Compound & Case & Method & Remark & Segregation energy from a substitutional site in bulk RhAl (negative if bound) (most stable site) [eV] \\
\hline
Rh-site Cu at the [1-10] symmetric tilt Σ3 (112) grain boundary in CsCl-type RhAl & Γ = 1/0.87 atoms/nm² & RPBE & not checked against measurements & -0.68 \\